Calculated properties

HSE06 predicts that C migration by the interstitial mechanism in BN (P63/mmc) (hexagonal, charge 0, unpaired electrons: 2) has an Em in the (0 0 1) plane of 0.82 eV. HSE06 predicts that diffusion of Mg-site Cu via Mg vacancies in MgO (Fm-3m, No. 225) (rock-salt, q=-2, unpaired electrons: 1) (remark: The lowest form has the vacancy as far from the guest as the definition allows, so they may repel, and be kept together only by the definition) has a three-dimensional migration energy of 2.03 eV and a highest solute-jump saddle-point energy Esp of 1.11 eV. r2SCAN+U on a learned potential's paths predicts that Rb diffusion via vacancies in Rb2NiF6 (Fm-3m, No. 225) (ion charge: 1, path: the easiest) has a migration energy barrier of 1.07 eV. r²SCAN predicts that Y migration by the vacancy mechanism in HfO2 (P21/c) (monoclinic, on Hf's site, paired with a vacancy of Hf, charge -5) (remark: The guest and the vacancy have formal charges of one sign, so they may repel, and be kept together only by the definition) has a migration barrier along [0 0 1] of 2.60 eV, a highest solute-jump saddle-point energy Esp of 2.27 eV, a diffusion barrier in the (1 0 0) plane (upper limit) of 3.12 eV and an upper bound on the 3D migration barrier of 3.96 eV. RPA+ on HSE06's orbitals gives Br migration by the interstitial mechanism in ZnS (zinc-blende, charge +1) (remark: this method missed its lab check) a three-dimensional diffusion barrier of 0.85 eV. r²SCAN gives Co hopping between interstitial positions in SnO2 (P42/mnm, No. 136) (rutile, q=+3) (remark: At the highest saddle the closed shell isn't the lowest electronic state; If the spin changes on the way, to 2 unpaired electrons, the barrier in r2SCAN could be as low as 1.11 eV; If the spin changes on the way, to 2 unpaired electrons, the barrier in HSE06 could be as low as 0.92 eV; If the spin changes on the way, to 4 unpaired electrons, the barrier in r2SCAN in the smaller cell could be as low as 1.18 eV) a migration barrier along [0 0 1] of 2.61 eV and an upper bound on the 3D migration barrier of 3.12 eV. HSE06 gives As migration by the vacancy mechanism in GaN (wurtzite, on N's site, paired with a vacancy of N, charge +1) (remark: this method missed its lab check) a three-dimensional diffusion barrier of 4.57 eV. r²SCAN gives H migration by the interstitial mechanism in InP (F-43m) (zinc-blende, charge +1) a three-dimensional migration energy of 0.91 eV. r2SCAN on a learned potential's paths gives B diffusion via vacancies in YRuB2 (Pnma, No. 62) (path: the easiest) a migration energy barrier of 1.07 eV. r²SCAN gives Zn migration by the vacancy mechanism in Ir (Fm-3m) (fcc, on Ir's site, paired with a vacancy of Ir) a three-dimensional migration energy of 2.43 eV, a highest solute-jump saddle-point energy Esp of 0.54 eV, a Qd of 4.04 eV, a monovacancy formation energy of 1.58 eV and an Eb(sol–vac) (attraction positive) of -0.03 eV. HSE06 gives Si migration by the interstitial mechanism in AlAs (zinc-blende, charge +2) (remark: At the highest saddle the closed shell isn't the lowest electronic state) a three-dimensional diffusion barrier of 1.50 eV. RPA+ on r2SCAN's orbitals gives Mn migration by the interstitial mechanism in Al2O3 (corundum, charge +1) (remark: At the highest saddle the closed shell isn't the lowest electronic state; If the spin changes on the way, to 4 unpaired electrons, the barrier in r2SCAN could be as low as 2.69 eV; If the spin changes on the way, to 4 unpaired electrons, the barrier in HSE06 could be as low as 2.47 eV; If the spin changes on the way, to 2 unpaired electrons, the barrier in r2SCAN in the smaller cell could be as low as 3.43 eV; this method missed its lab check) an Em in the (0 0 1) plane of 4.35 eV.